surface reaction RhCl(CO)$_{2}$(ads) → RhCl(CO)(ads) + CO(ads) on Rh(111) at an initial CO coverage of 7.9 nm⁻², surface cell area 1.01 nm² by optB88-vdW//rev-vdW-DF2 (remark: the same calculation in rev-vdW-DF2 missed its lab check on clean surfaces' barriers; any barrier to entering the layer is left out) → transition-state energy relative to the gas-phase reactant -1.95 eV
NH$_{3}$(a) → NH$_{2}$(a) + H(a) on the Mo(110) surface with a preadsorbed chlorine density of 5.3 atoms/nm², surface cell area 1.12 nm² by r²SCAN+rVV10//rev-vdW-DF2 (remark: the same calculation in rev-vdW-DF2 missed its lab check on clean surfaces' barriers; the layer rearranges into a higher form than its reference, and a lower one may exist; any barrier to entering the layer is left out) → transition-state energy relative to the gas-phase reactant -0.01 eV
SiH$_{3}$F(a) → SiH$_{3}$(a) + F(a) on the Ru(0001) facet by optB88-vdW//rev-vdW-DF2 (remark: the same calculation in rev-vdW-DF2 missed its lab check; it probably has a faster way to split; only an estimate, as no saddle converged; a reactant or product has no intact minimum) → transition-state energy relative to the gas-phase reactant -1.20 eV
elementary step SiH$_{3}$OC(CH$_{3}$)(CHC(CH$_{3}$)(O))* → SiH$_{2}$OC(CH$_{3}$)(CHC(CH$_{3}$)(O))* + H* over the Pt(111) slab by optB88-vdW//rev-vdW-DF2 (remark: the same calculation in rev-vdW-DF2 missed its lab check; it probably has a faster way to split; the saddle is mainly another motion than the bond's breaking) → transition-state energy relative to the gas-phase reactant -1.23 eV
reaction Al(CH3CH(CH2)CH3)3* → Al(CH3CH(CH2)CH3)2* + CH3CH(CH2)CH3* on Al-terminated θ-CuAl2(001) precovered with 1.1 acac per nm², 1.83 nm² cell, acac: acetylacetonate by r²SCAN+rVV10//rev-vdW-DF2 (remark: the same calculation in rev-vdW-DF2 missed its lab check on clean surfaces' barriers; the barrier may be too high, as the path starts above the reactants' lowest state; the layer rearranges into a higher form than its reference, and a lower one may exist) → transition-state energy relative to the gas-phase reactant -1.05 eV
NH$_{3}$* dissociation to NH$_{2}$* and H* on the Ir(111) surface with 1.2 preadsorbed EtCp ligands per nm², surface cell area 1.61 nm² by optB88-vdW//rev-vdW-DF2 (remark: the same calculation in rev-vdW-DF2 missed its lab check on clean surfaces' barriers; any barrier to entering the layer is left out) → transition-state energy relative to the gas-phase reactant 0.19 eV
SiH$_{2}$Br$_{2}$* decomposition to SiHBr$_{2}$* + H* on the Si termination of C49-TiSi$_{2}$(021) in the a < c < b cell setting by RPBE//rev-vdW-DF2 (remark: DFT didn't follow the whole path) → transition-state energy relative to the gas-phase reactant 0.56 eV
decomposition of adsorbed CO$_{2}$ to adsorbed CO and adsorbed O on silicon-terminated tetragonal MoSi$_{2}$(112) with 7.3 preadsorbed oxygen atoms per square nanometer, surface cell area 1.24 nm² by r²SCAN+rVV10//rev-vdW-DF2 (remark: the same calculation in rev-vdW-DF2 missed its lab check on clean surfaces' barriers; the layer has a lower arrangement that the search missed; the surface itself rearranges; counts from the reactant's rearranged layer; the top may be too high, as its layer is in a higher form than the reactant's; may include a further rebuilding of the surface; any barrier to entering the layer is left out; only an estimate, as no saddle converged) → transition-state energy relative to the gas-phase reactant -0.92 eV